Computed values

Cu2MgBaP2 (P-3m1, #164) was studied in r²SCAN, where its net magnetic moment equals 0.00 μB/atom. KNaIn2Po4 (P4/mcc) was studied in r2SCAN+rVV10, where its volume equals 34.4 Å³/atom. FeIClF (P42mc) was studied in r2SCAN+rVV10, where its formation energy equals -1.32 eV/atom. Heusler SnMnNi2 (Fm-3m, #225) was studied in GGA-PBE, where its largest atomic moment equals 3.55 μB, its magnetisation equals 0.86 T, its size of the spin polarisation at Fermi level equals 25 % and its lead of parallel spins over the best other order equals 61 meV per magnetic atom. As measured, SnMnNi2 (Fm-3m) has a saturation magnetisation of 0.754 T (full Heusler, approximate value). Within r²SCAN, InMn2NaS4 (P-3m1, #164) is found to have a magnetisation with spins free to turn of 0.00 T and a net moment per magnetic atom with spins free to turn of 0.00 μB. RbNa2Au2 (I4/mmm) was studied in r²SCAN, where its volume equals 29.3 Å³/atom. Within r2SCAN+rVV10, Cs2O (Fd-3m) is found to have a density of 4.85 g/cm³, an energy above competing phases of -150 meV/atom and a cohesive energy of 2.66 eV/atom. As measured, Cs2O (R-3m) has a cohesive energy of 179.6 kcal/mol (experimental atomization energy per formula unit). As measured, Cs2O (hexagonal, R-3m) has a density of 4.65 g/cm³ (298 K). Within r2SCAN+rVV10, Hg2B2O5 (C2/c, #15) is found to have a net magnetic moment of 0.00 μB/atom. Within PBE+U, WVCr2O8 (C2/m, #12) is found to have a largest atomic moment of 2.42 μB, a magnetisation of 0.64 T and a lead of parallel spins over the best other order of 18 meV per magnetic atom. Hf2Ti2Ag3 (I4/mmm) (no spin) was studied in r²SCAN, where its formation energy equals -0.05 eV/atom. BaLiCl3 (Cmcm, #63) was studied in r2SCAN+rVV10, where its net magnetic moment equals 0.00 μB/atom. CsTl2TaTe4 (I-42m) was studied in r2SCAN+rVV10, where its theoretical band gap equals 1.98 eV. Within r²SCAN, Rb3FeO3 (P21/m) is found to have a volume of 22.9 Å³/atom. Within r2SCAN+rVV10, TlVCl2F (Cmcm) is found to have a formation energy of -1.90 eV/atom. Within r²SCAN, AgTe3 (P2_1/c, #14) is found to have a density of 5.89 g/cm³, an energy above competing phases of 81 meV/atom and a cohesive energy of 2.37 eV/atom. Ir4KGe2 (Cmmm, #65) was studied in r²SCAN, where its density equals 13.11 g/cm³, its cohesive energy equals 5.42 eV/atom and its states at Fermi level equals 0.81 per eV per atom.